1. KNa2CrF6 (P2_1/c, no. 14): r2SCAN+U net moment 0.30 μB per atom
2. FrTlMnCl4 (P21/m): r2SCAN+U+rVV10 net moment 0.00 μB per atom
3. Hf3V2Al6 (Pmmn): r2SCAN meta-GGA net moment 0.00 μB per atom
4. Fe2CoAl (Immm): r2SCAN meta-GGA net moment 1.61 μB per atom